| formula | symmetry | method | remark | result |
|---|---|---|---|---|
| SOCl$_{2}$ | P2$_{1}$/m | PBEsol+D3 | doubtful: it relaxed to a cell whose proportions differ from the given one's by over 8% | hole mass (harmonic mean over directions) 3.640 m_e |
| Sr$_{2}$SI$_{2}$ | P$\bar{3}$m1 | optB88-vdW | - | hole mass (harmonic mean over directions) 0.680 m_e; shear modulus (Hill average) 11.02 GPa; Young's modulus (Hill average) 28.15 GPa; elastic constant C11 46.71 GPa; elastic constant C12 13.94 GPa |
| YCsSeTe | R3m | LDA | - | hole mass (harmonic mean over directions) 0.373 m_e |
| MgBaSF$_{2}$ | P4mm | GGA-PBEsol | doubtful | hole mass (harmonic mean over directions) 0.729 m_e |
| CaSr$_{5}$As$_{4}$P$_{2}$ | Amm2 | HISS+SOC | - | hole mass (harmonic mean over directions) 0.538 m_e; energy of mixing from Ca3As2P and Sr3As2P in the P-62m structure 4.712 meV/atom |
| potassium silver chloride (KAg$_{2}$Cl$_{3}$) | Immm | r²SCAN | - | hole mass (harmonic mean over directions) 1.141 m_e |
| SnHgCuNaSSe$_{3}$ | P1 | HISS+SOC | - | hole mass (harmonic mean over directions) 0.382 m_e; energy of mixing from Na2HgSnSSe3 and Cu2HgSnSSe3 in the Cm structure 17.72 meV/atom |
| rubidium barium phosphide (RbBaP) | P6$_{3}$/mmc | GAM | - | hole mass (harmonic mean over directions) 0.244 m_e; shear modulus (Hill average) 13.93 GPa; Young's modulus (Hill average) 34.97 GPa; elastic constant C11 44.24 GPa; elastic constant C12 24.03 GPa |
| AlGa$_{2}$NP$_{2}$ | Imm2 | LDA | - | hole mass (harmonic mean over directions) 0.222 m_e |
| indium gallium aluminum phosphide (InGa$_{4}$Al$_{2}$P$_{7}$) | R3m | r²SCAN | - | hole mass (harmonic mean over directions) 0.368 m_e |
| K2TiBr4Cl2 | I4/mmm, no. 139 | mTASK | doubtful | hole mass (harmonic mean over directions) 1.246 m_e |
| silver copper aluminum telluride (AgCuAl$_{2}$Te$_{4}$) | I$\bar{4}$2m | LDA | - | hole mass (harmonic mean over directions) 0.209 m_e; shear modulus (Hill average) 22.32 GPa; Young's modulus (Hill average) 59.32 GPa; elastic constant C11 76.23 GPa; elastic constant C12 49.21 GPa; elastic constant C13 47.69 GPa |
| Ag$_{2}$PbSiSTe$_{3}$ | Cm | BEEF-vdW | - | hole mass (harmonic mean over directions) 0.474 m_e |
| ordered Sc$_{0.5}$In$_{0.25}$Al$_{0.25}$N | P3m1 | MGGAC | - | hole mass (harmonic mean over directions) 0.675 m_e |
| MgGeN$_{2}$ | P3m1 | LDA | doubtful: the gap is so narrow that the bands may be inverted | hole mass (harmonic mean over directions) 0.403 m_e |
| P$_{2}$S | P2$_{1}$/m | BEEF-vdW | - | hole mass (harmonic mean over directions) 0.391 m_e |
| AlCu$_{2}$BSe$_{4}$ | I$\bar{4}$ | GGA-PBEsol | - | hole mass (harmonic mean over directions) 0.395 m_e; shear modulus (Hill average) 38.22 GPa; Young's modulus (Hill average) 99.80 GPa; elastic constant C11 117.9 GPa; elastic constant C12 66.85 GPa |
| ordered Mg$_{2}$In$_{0.5}$Ga$_{0.5}$NbN$_{4}$ | Pm | GGA-PBEsol | - | hole mass (harmonic mean over directions) 1.791 m_e; shear modulus (Hill average) 56.30 GPa; Young's modulus (Hill average) 148.5 GPa; Poisson's ratio (Hill average) 0.319; longitudinal speed of sound in a polycrystal 6.789 km/s |
| BiZn$_{3}$Ca$_{3}$Sb$_{2}$H$_{3}$ | R3 | r²SCAN | - | hole mass (harmonic mean over directions) 0.155 m_e; highest zone-centre vibration of the computed cell 1382 cm⁻¹; energy of mixing from CaZnSbH and CaZnBiH in the P3m1 structure 0.869 meV/atom |
| lanthanum iridium hydride (LaIrH$_{6}$) | R$\bar{3}$m | vdW-DF3-opt1 | - | hole mass (harmonic mean over directions) 0.426 m_e; shear modulus (Hill average) 48.14 GPa; Young's modulus (Hill average) 119.3 GPa; elastic constant C11 157.0 GPa; elastic constant C12 42.93 GPa |
| Be2CuAlTe4 | I-42m | r²SCAN | - | hole mass (harmonic mean over directions) 0.332 m_e |
| cesium lithium indium fluoride (Cs$_{2}$LiInF$_{6}$) | P$\bar{3}$m1 | LDA | doubtful | hole mass (harmonic mean over directions) 3.246 m_e |
| barium tin oxide (BaSn$_{2}$O$_{3}$) | C2/c | r²SCAN+D3(BJ)-ATM | - | hole mass (harmonic mean over directions) 0.731 m_e |
| PtPdSrBaH$_{8}$ | Cm | GGA-PBEsol | - | hole mass (harmonic mean over directions) 0.483 m_e; shear modulus (Hill average) 16.81 GPa; Young's modulus (Hill average) 44.06 GPa; highest zone-centre vibration of the computed cell 2082 cm⁻¹; energy of mixing from Ba2PdPtH8 and Sr2PdPtH8 in the C2/m structure 1.600 meV/atom; Poisson's ratio (Hill average) 0.311 |
| ordered Cs$_{0.5}$Rb$_{0.5}$HCl$_{2}$ | I422 | PBEsol+D3(BJ) | - | hole mass (harmonic mean over directions) 1.134 m_e; shear modulus (Hill average) 7.47 GPa; Young's modulus (Hill average) 20.01 GPa; elastic constant C11 29.62 GPa; elastic constant C12 19.06 GPa |
| ordered In$_{0.125}$Ga$_{0.375}$Al$_{0.5}$P | R3m | MVS | - | hole mass (harmonic mean over directions) 0.450 m_e |
| magnesium zirconium titanium nitride (Mg$_{3}$Zr$_{2}$TiN$_{6}$) | C2/m | r²SCAN | - | hole mass (harmonic mean over directions) 0.481 m_e; highest zone-centre vibration of the computed cell 672.4 cm⁻¹; energy of mixing from MgTiN2 and MgZrN2 in the R-3m structure 22.67 meV/atom |
| gallium aluminum sulfide (GaAlS$_{3}$) | Cc | r²SCAN | - | hole mass (harmonic mean over directions) 1.433 m_e |
| NaBiF4 | P4/mmm | r²SCAN | doubtful | hole mass (harmonic mean over directions) 4.184 m_e |
| Ba$_{2}$SbNbO$_{6}$ | C2/m | GGA-PBEsol | doubtful | hole mass (harmonic mean over directions) 0.316 m_e |
| magnesium lanthanum niobium oxide (Mg$_{2}$LaNbO$_{6}$) | I4/m | HSE06 | doubtful | hole mass (harmonic mean over directions) 1.306 m_e |
| LuGa2N3 | Imm2 | AM05 | - | hole mass (harmonic mean over directions) 1.305 m_e |